Calculated properties

| Compound | Case | Theory | Wiberg bond order (WBO) of the silicon–nitrogen bond to the leaving group | IAO atomic charge at the Si centre [e] | Intrinsic atomic orbital (IAO) charge of the departing nitrogen [e] | Wiberg bond index of the forming Si–O bond |
|---|---|---|---|---|---|---|
| the first transition state in the aqueous cleavage of the Si-N bond of Si(NH2)(OH)2-NH2 (a cluster model of silicon nitride) by HF with H3O⁺ | 3 further explicit waters, etchant at 1 mol/L, its parts already together, associative path; at this point: Si-O forms | ωB97M-V/SMD//B3LYP-D4 | 0.54 | 1.91 | -0.79 | 0.10 |